At the r2SCAN meta-GGA level, interstitial Cs in a-SiN:H with 20 at.% H (Fermi energy at midgap) (remark: not checked against measurements; the glass is a bond-switching model; the guest binds to a flaw of the glass in some cells) shows a preferred charge state of 1 e.
According to DD-PBE0 on r²SCAN geometries, interstitially incorporated Mo in amorphous Al<sub>2</sub>O<sub>3</sub> (Fermi energy at midgap) (remark: not checked against measurements; a learned potential made the glass; a higher charge may be more stable) has a preferred charge state of 3 e.
At the r2SCAN meta-GGA level, an extra Ir atom in amorphous SiO2 (Fermi level at mid-gap) (remark: not checked against measurements; a learned potential made the glass) shows a preferred charge state of 0.00 e.
At the HSE06 on r²SCAN geometries level, As substituting for Si at the Lomer dislocation in Si [Fd-3m] (Burgers vector 1/2⟨110⟩, line along ⟨110⟩, glide plane (001), core structure: 5/7 ring, one defect per 15.4 Å of line) (remark: not checked against measurements; the crystal between the cell's cores is strongly sheared) shows a lowest-formation-energy charge state in the dislocation core, E<sub>F</sub> at midgap of 1 e and a most stable charge state in the bulk with the Fermi level at mid-gap of 1 e.
According to DD-PBE0 on r²SCAN geometries, interstitial Mo in a-SiN:H with 20 at.% H (Fermi energy at midgap) (remark: not checked against measurements; the glass is a bond-switching model; no lower charge was tried) has a preferred charge state of 1 e.
At the HSE06 on r²SCAN geometries level, interstitially incorporated Sr in amorphous Al<sub>2</sub>O<sub>3</sub> (Fermi energy at midgap) (remark: not checked against measurements; a learned potential made the glass) shows a preferred charge state of 2 e.
According to HSE06 on r²SCAN geometries, interstitially incorporated Mo in amorphous Zn<sub>2</sub>SiO<sub>4</sub> (Fermi energy at midgap) (remark: not checked against measurements; a learned potential made the glass; a higher charge may be more stable) has a preferred charge state of 3 e.
At the PBEsol on r²SCAN geometries level, a-C:H (36% H) containing one added Ca atom (Fermi energy at midgap) (remark: not checked against measurements; the glass is a bond-switching model; charge or spin leaves the guest in some cells) shows a preferred charge state of 1 e.
According to HSE06 on r²SCAN geometries, Cr_Ga at an (a+c)-type threading mixed dislocation in GaN [P6<sub>3</sub>mc] (Burgers vector b = 1/3⟨11-23⟩, ξ ∥ [0001], glide plane (1-100), most stable core structure found, defect spacing of 10.4 Å along the dislocation line) (remark: not checked against measurements) has a lowest-formation-energy charge state in the dislocation core, E<sub>F</sub> at midgap of 0.00 e, a most stable charge state in the bulk with the Fermi level at mid-gap of 1 e, a charge transition level ε(+3/+2) at the dislocation core, relative to the bulk VBM of 1.09 eV, a charge transition level ε(+2/0) at the dislocation core, relative to the bulk VBM of 1.53 eV, a charge transition level ε(0/-1) at the dislocation core, relative to the bulk VBM of 2.62 eV and a charge transition level ε(+1/0) in the bulk, relative to the VBM of 2.01 eV.
According to DD-PBE0 on r²SCAN geometries, In_i in a-SiBCN:H (8% H) (Fermi energy at midgap) (remark: not checked against measurements; the glass is a bond-switching model; the guest binds to a flaw of the glass in some cells) has a preferred charge state of 1 e.
At the PBEsol on r²SCAN geometries level, interstitially incorporated K in amorphous Zr<sub>2</sub>Al<sub>2</sub>O<sub>7</sub> (Fermi energy at midgap) (remark: not checked against measurements; a learned potential made the glass) shows a preferred charge state of 1 e.
At the r2SCAN meta-GGA level, K_i in a-SiBCN:H (8% H) (Fermi energy at midgap) (remark: not checked against measurements; the glass is a bond-switching model; the guest binds to a flaw of the glass in some cells) shows a preferred charge state of 1 e.
According to HSE06 on r²SCAN geometries, an added cobalt atom in borosilicate glass with B:Si = 4:15 (Fermi energy at midgap) (remark: not checked against measurements; the glass is a bond-switching model) has a preferred charge state of 1 e.
At the r²SCAN+rVV10 on r²SCAN geometries level, interstitially incorporated Cu in amorphous As<sub>2</sub>Se<sub>3</sub> (Fermi energy at midgap) (remark: the same calculation in r2SCAN missed its lab check; a learned potential made the glass; no lower charge was tried; the guest binds to a flaw of the glass in some cells) shows a preferred charge state of -1 e.
According to r2SCAN meta-GGA, interstitially incorporated Al in amorphous CaMgSi<sub>2</sub>O<sub>6</sub> (Fermi energy at midgap) (remark: not checked against measurements; a learned potential made the glass) has a preferred charge state of 3 e.
At the HSE06 on r²SCAN geometries level, chromium on the gallium sublattice at the As-core 90° Shockley partial dislocation in GaAs [F-43m] (Burgers vector 1/6⟨112⟩, line along ⟨110⟩, glide plane (111), core structure: glide set, with the double-period reconstruction, one defect per 16.0 Å of line) (remark: not checked against measurements) shows a lowest-formation-energy charge state in the dislocation core, E<sub>F</sub> at midgap of -1 e, a most stable charge state in the bulk with the Fermi level at mid-gap of -1 e, a charge transition level ε(+1/0) in the bulk, relative to the VBM of 0.09 eV and a charge transition level ε(0/-1) in the bulk, relative to the VBM of 0.62 eV.
According to r²SCAN+rVV10 on r²SCAN geometries, interstitially incorporated Li in amorphous SiO<sub>2</sub> (Fermi energy at midgap) (remark: not checked against measurements; a learned potential made the glass) has a preferred charge state of 1 e.
According to r²SCAN+rVV10 on r²SCAN geometries, interstitially incorporated Cu in amorphous La<sub>2</sub>O<sub>3</sub> (Fermi energy at midgap) (remark: not checked against measurements; a learned potential made the glass) has a preferred charge state of 1 e.
At the PBEsol on r²SCAN geometries level, interstitially incorporated Ca in amorphous Ta<sub>2</sub>O<sub>5</sub> (Fermi energy at midgap) (remark: not checked against measurements; a learned potential made the glass) shows a preferred charge state of 2 e.
According to r²SCAN+rVV10 on r²SCAN geometries, an extra Li atom in amorphous TiO2 (Fermi level at mid-gap) (remark: not checked against measurements; a learned potential made the glass) has a preferred charge state of 1 e.
According to r²SCAN+rVV10 on r²SCAN geometries, interstitial La in OH-containing a-SiO<sub>2</sub> at one OH group per six Si (Fermi energy at midgap) (remark: not checked against measurements; the glass is a bond-switching model) has a preferred charge state of 1 e.
According to r²SCAN+rVV10 on r²SCAN geometries, interstitially incorporated Ga in amorphous SiO<sub>2</sub> (Fermi energy at midgap) (remark: not checked against measurements; a learned potential made the glass) has a preferred charge state of 1 e.
According to r2SCAN meta-GGA, an extra strontium atom in organosilicate glass (SiCOH) in which every Si bears one methyl group (Fermi energy at midgap) (remark: not checked against measurements; the glass is a bond-switching model) has a preferred charge state of 2 e.
According to DD-PBE0 on r²SCAN geometries, Ag dissolved interstitially in a-Si:H with 10% H (Fermi energy at midgap) (remark: not checked against measurements; a learned potential made the glass; no lower charge was tried) has a preferred charge state of -1 e.